| Formula | Case | Functional | Remark | Result |
|---|---|---|---|---|
| surface reaction RhH(PF<sub>3</sub>)<sub>4</sub>_ads → RhH(PF<sub>3</sub>)<sub>3</sub>_ads + PF<sub>3</sub>_ads on Rh(111) with a H precoverage of 7.6 × 10¹⁴ atoms/cm² | surface cell area 1.57 nm² | r2SCAN+rVV10//rev-vdW-DF2 | the same calculation in rev-vdW-DF2 missed its lab check on clean surfaces' barriers; the slab's lower magnetic state isn't used | reaction barrier measured from the adsorbed reactant 0.01 eV; apparent activation barrier, referenced to the gas-phase reactant -2.50 eV |
| reaction HCl* → Cl* + H* on Ni-terminated δ-Ni2Si(100) (axes b < a < c) precovered with 3.8 SiCl per nm² | surface cell area 1.05 nm² | r2SCAN+rVV10//rev-vdW-DF2 | the same calculation in rev-vdW-DF2 missed its lab check on clean surfaces' barriers | reaction barrier measured from the adsorbed reactant 0.10 eV; E<sub>a</sub>,rev (from separately adsorbed products) 0.93 eV |
| reaction Ru(acac)2(CO)2* → Ru(acac)2(CO)* + CO* on Al-terminated RuAl(100) precovered with 1.9 CH3CH(CH2)CH3 per nm² | 1.61 nm² cell, acac: acetylacetonate | optB88-vdW//rev-vdW-DF2 | the same calculation in rev-vdW-DF2 missed its lab check on clean surfaces' barriers | reaction barrier measured from the adsorbed reactant 0.98 eV; apparent activation barrier, referenced to the gas-phase reactant -3.92 eV |
| NiSi<sub>2</sub>(111) surface reaction SiCl<sub>4</sub>* → SiCl<sub>3</sub>* + Cl* (Si-terminated slab, 13.0 at./nm² of preadsorbed Si) | surface cell area 1.15 nm² | r2SCAN+rVV10//rev-vdW-DF2 | the same calculation in rev-vdW-DF2 missed its lab check on clean surfaces' barriers; the saddle is mainly another motion than the bond's breaking | reaction barrier measured from the adsorbed reactant 0.57 eV; apparent activation barrier, referenced to the gas-phase reactant 0.10 eV; ΔE<sub>TS</sub> relative to the clean surface (gas-phase reference for both) -0.27 eV |